Calculations on Ag₆F₁₂Li (#2) with DFT-r2SCAN yield a bulk elastic modulus of 49 GPa.
With DFT-r2SCAN, we obtain for YCu6O8I (Fm-3m) a bulk elastic modulus of 155 GPa.
With r2SCAN+U, we obtain for AsCrO₆Sn (#163) a bulk elastic modulus of 223 GPa.
With DFT-r2SCAN, we obtain for CaNi4In6 (I-42m) a bulk elastic modulus of 90 GPa.